Calculated properties

orthorhombic Pt5Ag3 (Amm2, no. 38) was studied in PET-OMat-S (machine-learned potential), where its formation energy from the elements equals -0.03 eV atom⁻¹.
Within r²SCAN+D3(BJ), rhombohedral Sr3Bi2O4Te2 (R-3m, no. 166) is found to have a formation energy from the elements of -1.80 eV atom⁻¹.
Within BEEF-vdW, tetragonal AgCuHgSnTe4 (I-4, no. 82) is found to have a formation energy from the elements of -0.13 eV atom⁻¹.
Within r²SCAN+rVV10, MgMoSe4 (P2/c) (remark: doubtful: it includes the strain energy of another functional's geometry) is found to have a formation energy from the elements of -0.55 eV atom⁻¹.
tetragonal Ni3Cu5 (P4mm, no. 99) was studied in DFT (LDA) (remark: doubtful: it includes the strain energy of another functional's geometry), where its formation energy from the elements equals 0.02 eV atom⁻¹.
FeSnPb (Ima2) was studied in MACE-MPA-0 (machine-learned potential), where its formation energy from the elements equals 0.21 eV atom⁻¹.
tetragonal Ca2TiO4 (I4/mmm, no. 139) was studied in DFT (r2SCAN), where its formation energy from the elements equals -3.38 eV atom⁻¹.
tetragonal CoNiAgAl3 (I4/mmm, no. 139) (ordered I4/mmm structure with 100% unlike-atom pairs) was studied in DFT-PBEsol, where its formation energy from the elements equals -0.44 eV atom⁻¹.
Sn2Cr3Te8 (C2/m) was studied in DFT-PBEsol, where its formation energy from the elements equals -0.14 eV atom⁻¹.
Within DFT-PBEsol, trigonal Ni3RhPt2 (P3m1, no. 156) is found to have a formation energy from the elements of 0.10 eV atom⁻¹.
orthorhombic RuGe (Pnma, no. 62) was studied in rMS-RPBEl (remark: doubtful: it includes the strain energy of another functional's geometry), where its formation energy from the elements equals -0.28 eV atom⁻¹.
Within RPA@r²SCAN, tetragonal V3W2Al (P4/mmm, no. 123) is found to have a formation energy from the elements of -0.12 eV atom⁻¹.